Computed values

amorphous In-Ga-Zn oxide (In:Ga:Zn = 1:2:1), O atom (neighbours Ga at 1.94 Å (which has 5 O), Zn at 2.09 Å (4 O), In at 2.23 Å (6 O), In at 2.38 Å (6 O)), defect-free, quenched sample 7 | LAK ΔSCF on r2SCAN geometries (remark: not checked against measurements; a learned potential made the glass) | O 1s core-level shift (CLS) from the mean O binding energy in the pristine film: -0.73 eV
amorphous 1:4:1 indium-gallium-zinc oxide, O atom (neighbours Ga at 1.96 Å (which has 4 O), Ga at 1.96 Å (4 O), In at 2.19 Å (5 O), Zn at 2.21 Å (5 O); 3.25 Å from the defect) at interstitial H (charge -1; as H on metal; nearest metals In at 1.8 Å, In at 3.0 Å, Ga at 3.1 Å, Ga at 3.2 Å and Ga at 3.2 Å) | HSE06 ΔSCF on r2SCAN geometries (remark: not checked against measurements; a learned potential made the glass; usually not the lowest form at this charge; includes a lasting rearrangement of the glass; without the cell's charged background, about 0.2 eV higher per unit of positive charge) | O 1s core-level shift (CLS) from the mean O binding energy in the pristine film: 0.20 eV
bare Cu(111), O atom (bonded to C; one of 3 alike) of intact adsorbed Co(CO)3(NO), coverage 1.14 per nm² | PBEsol ΔSCF on r2SCAN+rVV10 geometries (remark: not checked against measurements) | O 1s binding energy shift relative to O bonded to C in gas-phase Co(CO)3(NO) (work function of the adsorbate-free surface added): -2.78 eV
amorphous oxide of In and Ga in the atomic ratio 1:5, O atom (neighbours Ga at 1.83 Å (which has 4 O), Ga at 1.86 Å (4 O), Ga at 1.93 Å (4 O); 2.45 Å from the defect) at interstitial H (charge -1; as H on metal; nearest metals Ga at 1.7 Å, Ga at 1.8 Å, Ga at 2.7 Å, Ga at 3.2 Å and Ga at 3.2 Å) | HSE06 ΔSCF on r2SCAN geometries (remark: not checked against measurements; a learned potential made the glass; usually not the lowest form at this charge; without the cell's charged background, about 0.2 eV higher per unit of positive charge) | O 1s core-level shift (CLS) from the mean O binding energy in the pristine film: 0.13 eV
amorphous Ga-Zn oxide (Ga:Zn = 2:1), O atom (neighbours Ga at 1.82 Å (which has 4 O), Ga at 1.83 Å (4 O), Zn at 2.02 Å (4 O); 2.28 Å from the defect) at an O vacancy (charge +2; the missing O was bonded to 3 Ga; nearest metals Ga at 2.3 Å, Ga at 2.4 Å, Ga at 2.7 Å, Zn at 2.9 Å and Ga at 3.1 Å) | r2SCAN ΔSCF (remark: not checked against measurements; a learned potential made the glass; includes a lasting rearrangement of the glass; without the cell's charged background, about 0.2 eV higher per unit of positive charge) | O 1s core-level shift (CLS) from the mean O binding energy in the pristine film: 0.55 eV
clean In0.5Ga0.5As(110), O atom (in O2; bonded to O, and to As of the surface) of reacted O3 (split into O2 (on As and Ga) and O (on As and Ga)), coverage = 0.69/nm2 | PBEsol ΔSCF on r2SCAN+rVV10 geometries (remark: not checked against measurements; the alloy is an ordered stand-in; other products may be lower; less sure, as electrons probably drifted into a level that the hole pulls down) | O 1s binding energy shift relative to O bonded to O in gas-phase O3: -5.19 eV
(001)Si/SiO2 structure (model no. 3), O atom (bonded to 2 Si at 1.62 to 1.63 Å with an angle of 143°; 4.3 Å from the defect's centre; 0.6 Å into the amorphous SiO2 from the interface) at a Si vacancy with added 2 H (charge 0; 3.4 Å into the Si from the interface) in a stack | PBEsol ΔSCF on HSE06 geometries (remark: atoms' shifts narrowly missed their lab check; one small model of the interface) | O 1s binding energy shift with respect to the same atom without the defect: -0.02 eV | initial-state term of ΔE_B(O 1s) relative to the same atom in the defect-free model: 0.00 eV | final-state relaxation contribution to the O 1s BE shift vs. the same atom with no defect: -0.02 eV
amorphous 2:3:1 indium-gallium-zinc oxide, O atom (neighbours Ga at 1.89 Å (which has 5 O), Zn at 2.12 Å (5 O), In at 2.24 Å (6 O), In at 2.33 Å (6 O)), non-defective cell, melt-quench realization 3 | LAK ΔSCF on r2SCAN geometries (remark: not checked against measurements; a learned potential made the glass) | O 1s core-level shift (CLS) from the mean O binding energy in the pristine film: -0.76 eV
hydroxyl-terminated hexagonal La2O3(0001) with a surface OH density of 10.0 nm⁻², surface O atom (bonded to H and 2 La, and to Zn of the adsorbate; level with the adsorbate-free surface's top heavy atom; one of 3 alike) beside the adsorbed product of the step O-H* + ZnEt2 → O-ZnEt* + C2H6, coverage = 0.83/nm2 | r2SCAN ΔSCF on r2SCAN+rVV10 geometries (remark: its lab check passed, but had no case like this; one of several forms of this termination; the surface is metastable, as it has a lower form; the substrate's O line converged slowly; the product may have lower forms; a little less sure, as it converged slowly) | O 1s binding energy shift relative to the substrate peak: 2.86 eV | final-state term of ΔE_B(O 1s) relative to the substrate peak: 1.37 eV
HfO2 on InGaZn4O7 (both amorphous), O atom (bonded to 1 H at 1.00 Å, 2 Zn at 2.04 to 2.05 Å and 1 In at 2.14 Å; bonded to the added H; 2.2 Å into the amorphous InGaZn4O7 from the interface) at an O vacancy with added 2 H (charge +4; 2.0 Å into the amorphous InGaZn4O7 from the interface) in a stack | HSE06 ΔSCF (remark: atoms' shifts narrowly missed their lab check; one small model of the interface; includes a wider rearrangement of the stack; the passivant doesn't stay bonded at the defect) | O 1s binding energy shift with respect to the same atom without the defect: 2.51 eV
amorphous In-Ga-Zn oxide (In:Ga:Zn = 3:2:1), O atom (neighbours Ga at 1.79 Å (which has 4 O), Zn at 1.99 Å (5 O), In at 2.17 Å (6 O); 3.92 Å from the defect) at an O vacancy (charge 0; the missing O was bonded to 2 In, 1 Ga and 1 Zn; nearest metals In at 1.7 Å, Ga at 1.8 Å, Zn at 2.2 Å, In at 2.4 Å and In at 3.4 Å) | r2SCAN ΔSCF (remark: not checked against measurements; a learned potential made the glass) | O 1s core-level shift (CLS) from the mean O binding energy in the pristine film: -0.34 eV
amorphous oxide of In and Zn in the atomic ratio 1:1, O atom (neighbours In at 2.12 Å (which has 5 O), In at 2.14 Å (5 O), Zn at 2.15 Å (4 O), In at 2.19 Å (5 O); 2.6 Å from the defect) at an O vacancy with one H 3.6 Å away (charge -1; as H on metal; the missing O was bonded to 1 In and 3 Zn; the metals nearest to the vacant site are In at 2.0 Å, Zn at 2.1 Å, In at 2.4 Å, In at 2.6 Å and Zn at 3.1 Å) | HSE06 ΔSCF on r2SCAN geometries (remark: not checked against measurements; a learned potential made the glass; it may ionize in a larger cell; metals trap two of the electrons, and in HSE06 such forms are almost never as stable as charge +1; without the cell's charged background, about 0.2 eV higher per unit of positive charge) | O 1s core-level shift (CLS) from the mean O binding energy in the pristine film: 0.32 eV
α-SnO, K_Sn-H_i pair, charge 0, atom: O with 1 H at 0.98 Å, 3 Sn at 2.28 to 2.39 Å and 1 K at 2.79 Å, 1.0 Å from the defect | r2SCAN ΔSCF (remark: such values missed their lab check) | O 1s core-level shift relative to the perfect crystal: 1.40 eV | initial-state term of ΔE_B(O 1s) (defective minus perfect crystal): 0.79 eV | core-hole screening component of the oxygen 1s XPS chemical shift vs. the defect-free crystal: 0.61 eV
bixbyite In2O3, Mg_In-Mo_In pair, charge +2, on the In site with 6 O at 2.18 Å and the In site with 6 O at 2.13 to 2.23 Å, atom: O with 1 Mo at 1.82 Å and 2 In at 2.33 to 2.43 Å, 1.8 Å from the defect | PBEsol ΔSCF on r2SCAN geometries (remark: such values missed their lab check) | O 1s core-level shift relative to the perfect crystal: 1.42 eV
β-Ga2O3(-201) capped with amorphous Al2O3, O atom (bonded to 1 H at 1.03 Å and 3 Ga at 1.92 to 2.17 Å; bonded to the added H; 5.6 Å into the β-Ga2O3 from the interface) at an O vacancy with added 2 H (charge +4; 2.5 Å into the β-Ga2O3 from the interface) in a stack | r2SCAN ΔSCF on HSE06 geometries (remark: atoms' shifts narrowly missed their lab check; one small model of the interface; the glass has partly ordered; includes a wider rearrangement of the stack; atoms move off their sites; the passivant doesn't stay bonded at the defect) | ΔE_B(O 1s) relative to the mean line in defect-free β-Ga2O3: 2.83 eV
Al2O3/Si(001) interface, O atom (bonded to 3 Al at 1.79 to 1.94 Å; 6.4 Å from the defect's centre; 2.8 Å into the amorphous Al2O3 from the interface) at an O vacancy with added 2 H (charge 0; 0.2 Å into the Si from the interface) in a stack | PBEsol ΔSCF on HSE06 geometries (remark: atoms' shifts narrowly missed their lab check; one small model of the interface; includes a wider rearrangement of the stack) | O 1s binding energy shift with respect to the same atom without the defect: 0.06 eV | initial-state term of ΔE_B(O 1s) relative to the same atom in the defect-free model: 0.12 eV | final-state relaxation contribution to the O 1s BE shift vs. the same atom with no defect: -0.06 eV
amorphous oxide of Ga and Zn in the atomic ratio 1:2, O atom (neighbours Ga at 1.88 Å (which has 4 O), Zn at 1.97 Å (4 O), Zn at 2.02 Å (4 O), Zn at 2.42 Å (5 O)), non-defective cell, melt-quench realization 7 | HSE06 ΔSCF on r2SCAN geometries (remark: not checked against measurements; a learned potential made the glass) | O 1s core-level shift (CLS) from the mean O binding energy in the pristine film: -0.27 eV
SiO2/4H-SiC(11-20), O atom (bonded to 1 C at 1.47 Å and 1 Si at 1.65 Å with an angle of 111°; 2.1 Å from the defect's centre; 0.5 Å into the amorphous SiO2 from the interface) at an O vacancy (charge +2; 0.6 Å into the amorphous SiO2 from the interface) in a stack | HSE06 ΔSCF (remark: atoms' shifts narrowly missed their lab check; one small model of the interface) | O 1s chemical shift from the average binding energy in the bulk-like region of the amorphous SiO2 in the absence of the defect: 1.21 eV
OH-terminated α-cristobalite SiO2(101) bearing 4.9 single Si–OH groups per square nanometer, O atom (in C6H13O3V; bonded to C and V; accepting an H bond from O) of the adsorbed product of the step O-VO(OiPr)2* + H → O-VO(OiPr)(OCMe2)* + H2 (earlier: VO(OiPr)3 binds at O-H and loses OiPr as iPrOH), coverage = 0.61/nm2 | r2SCAN ΔSCF on r2SCAN+rVV10 geometries (remark: not checked against measurements; the product may have lower forms) | core-level O 1s binding-energy shift (relative to O bonded to C and V in gaseous VO(OiPr)3): -0.56 eV | initial-state part of the O 1s shift (relative to O bonded to C and V in gaseous VO(OiPr)3): -0.14 eV | final-state (screening) part of the O 1s shift (relative to O bonded to C and V in gaseous VO(OiPr)3): -0.42 eV
amorphous 1:3:2 indium-gallium-zinc oxide, O atom (of a hydroxyl; neighbours Zn at 1.91 Å (which has 4 O), Zn at 2.01 Å (4 O), Zn at 2.09 Å (5 O); H at 0.993 Å; 0.99 Å from the defect) at interstitial H (charge +1; as a hydroxyl; nearest metals Ga at 2.3 Å, Zn at 2.4 Å, Zn at 2.4 Å, Ga at 2.7 Å and Zn at 2.7 Å) | HSE06 ΔSCF on r2SCAN geometries (remark: a learned potential made the glass; without the cell's charged background, about 0.2 eV higher per unit of positive charge) | O 1s core-level shift (CLS) from the mean O binding energy in the pristine film: 0.53 eV
Al2O3 on 4H-SiC(0001), O atom (bonded to 4 Al at 1.86 to 2.18 Å; 4.3 Å from the defect's centre; 3.1 Å into the amorphous Al2O3 from the interface at the Si face (0001) of 4H-SiC) at an O vacancy (charge 0; 5.3 Å into the amorphous Al2O3 from the interface at the C face (000-1) of 4H-SiC) in a stack | r2SCAN ΔSCF on HSE06 geometries (remark: atoms' shifts narrowly missed their lab check; one small model of the interface) | O 1s binding energy shift with respect to the same atom without the defect: 0.96 eV
amorphous 2:1:1 indium-gallium-zinc oxide, random atom, non-defective | HSE06 ΔSCF on r2SCAN geometries (remark: not checked against measurements; a learned potential made the glass) | mean shift in O 1s core-electron binding energy (ΔCEBE) across 64 sites, measured from the oxygen average in the defect-free film: 0.00 eV | lowest O 1s core-level shift among 64 sites, relative to the mean O 1s binding energy of the defect-free film: -0.75 eV | O 1s binding energy minus its mean over O atoms in the defect-free film, highest of 64 sites: 1.03 eV | O 1s binding energy shift scatter (1σ, 64 sites): 0.38 eV
amorphous oxide of Ga and Zn in the atomic ratio 5:1, O atom (neighbours Ga at 1.83 Å (which has 4 O), Ga at 1.92 Å (4 O), Ga at 1.96 Å (5 O), Zn at 2.39 Å (5 O); 3.71 Å from the defect) at an O vacancy (charge +2; the missing O was bonded to 3 Ga; nearest metals Ga at 1.9 Å, Ga at 2.6 Å, Ga at 2.8 Å, Ga at 3.0 Å and Ga at 3.0 Å) | LAK ΔSCF on r2SCAN geometries (remark: not checked against measurements; a learned potential made the glass; includes a lasting rearrangement of the glass; without the cell's charged background, about 0.2 eV higher per unit of positive charge) | O 1s core-level shift (CLS) from the mean O binding energy in the pristine film: 0.42 eV
Hf0.5Zr0.5O2/SiO2 on Si(001), O atom (bonded to 1 Si at 1.65 Å, 1 Hf at 2.12 Å and 1 Zr at 2.43 Å; 4.7 Å from the defect's centre; 0.8 Å into the amorphous SiO2 from the SiO2/Hf0.5Zr0.5O2 interface nearest the channel's lower face) at interstitial H (charge +1; 1.2 Å into the amorphous SiO2 from the SiO2/Hf0.5Zr0.5O2 interface nearest the channel's lower face) in a stack | HSE06 ΔSCF (remark: atoms' shifts narrowly missed their lab check; one small model of the interface) | ΔE_B(O 1s) relative to the average inside the defect-free amorphous SiO2 on the upper channel surface: -0.33 eV